- KTmZrSe₄ [P2/c]: G0W0@r²SCAN, before the exciton (remark: 4f levels left out) one-shot GW bandgap before subtracting the exciton binding energy 2.47 eV
- BaMgSe₂ [Pnma]: r²SCAN bulk modulus B_0 38 GPa
- Mg₂TaN₃ [Fddd]: r²SCAN theoretical density 7.24 g/cm^3, E_hull (compound itself excluded from the hull) -205 meV/atom, cohesive energy 5.61 eV atom⁻¹
- aluminium [I4̄3m]: r²SCAN theoretical density 2.73 g/cm^3, E_hull (compound itself excluded from the hull) 74 meV/atom, cohesive energy 3.52 eV atom⁻¹, DOS(E_F) 0.35 per eV per atom [lab value: Al (Fm-3m): cohesive energy 3.39 eV per atom (sublimation energy); Al (phase not stated): density 2.7 g/cm³ (293 K, cubic)]
- ZrMo₃Te₆I₂ [P6₃/mmc]: HSE calculated band-gap energy 0.38 eV
- manganese mononitride [R3̄c]: HSE calculated band-gap energy 0.00 eV
- V₂WAu₂C₂ [P6₃/mmc]: r²SCAN (remark: the magnetic order is undecided) net magnetic moment μ 0.00 μB per atom
- K₄₇Mg₈Cd₂I₆₃ [Pmm2]: HSE calculated band-gap energy 1.12 eV
- Pb₆Zr₅Se₁₆ [C2/m]: rev-vdW-DF2 theoretical density 6.68 g/cm^3, E_hull (compound itself excluded from the hull) 34 meV/atom, DOS(E_F) 0.23 per eV per atom
- NaCu₃Hf₂O₆ [C2/m]: r²SCAN theoretical density 6.82 g/cm^3, E_hull (compound itself excluded from the hull) 40 meV/atom, cohesive energy 5.83 eV atom⁻¹
- cubic diamond (carbon): HSE HSE06 Fermi surface complexity factor for electrons 8.5, smallest principal electron effective mass (HSE06) 0.38 m₀, maximum eigenvalue of the electron effective mass tensor at the HSE06 level 0.38 m₀, smallest HSE06 direct gap between the first and second conduction bands near the band edge 1.71 eV, assured HSE06 conduction-band complexity factor 8.5, assured m*_DOS,e (HSE06) 1.60 m₀
- Be2ZnP6 [P-1]: r²SCAN calculated band-gap energy 1.17 eV
- YSiTe₃ [P1̄]: r²SCAN+rVV10 theoretical density 4.93 g/cm^3, E_hull (compound itself excluded from the hull) -21 meV/atom, cohesive energy 4.25 eV atom⁻¹
- BaMn(PO₄)₂ [C2/m]: r²SCAN+U formation energy from the elements -2.63 eV atom⁻¹
- LiPd₃O₄ [Pmmm]: r²SCAN shear modulus G 35 GPa, Young's modulus E 97 GPa
- CaTh₄(AsO₄)₆ [I4̄m2]: r²SCAN clamped-ion permittivity ε_∞ computed with the r2SCAN functional 3.43